Simulation summary

r2SCAN meta-GGA predicts that amorphous In-Ga oxide (In:Ga = 1:5) (remark: a learned potential made the glass; sensitive to soft modes) has an ionic part of the static dielectric constant of 8.5.
r2SCAN meta-GGA gives amorphous Al-Sn-Zn oxide (Al:Sn:Zn = 1:2:4) (remark: a learned potential made the glass; not checked against measurements; sensitive to soft modes) an ionic part of the static dielectric constant of 8.9.
r2SCAN meta-GGA gives amorphous In-Ga-Zn oxide (In:Ga:Zn = 2:2:1) (remark: a learned potential made the glass; sensitive to soft modes) an ionic part of the static dielectric constant of 8.9.
r2SCAN meta-GGA gives a-InSnO_x (In:Sn = 9:1) (remark: a learned potential made the glass; not checked against measurements; sensitive to soft modes) an ionic part of the static dielectric constant of 13.4.
r2SCAN meta-GGA gives amorphous InGaZnO4 (remark: a learned potential made the glass; sensitive to soft modes) an ionic part of the static dielectric constant of 9.5.
r2SCAN meta-GGA gives amorphous In-Ga-Zn oxide (In:Ga:Zn = 1:2:1) (remark: a learned potential made the glass; sensitive to soft modes) an ionic part of the static dielectric constant of 8.7.
r2SCAN meta-GGA predicts that a-GaZnO_x (Ga:Zn = 1:2) (remark: a learned potential made the glass; sensitive to soft modes) has an ionic part of the static dielectric constant of 7.3.
r2SCAN meta-GGA predicts that a-InMgO_x (In:Mg = 5:1) (remark: a learned potential made the glass; not checked against measurements; sensitive to soft modes) has an ionic part of the static dielectric constant of 10.7.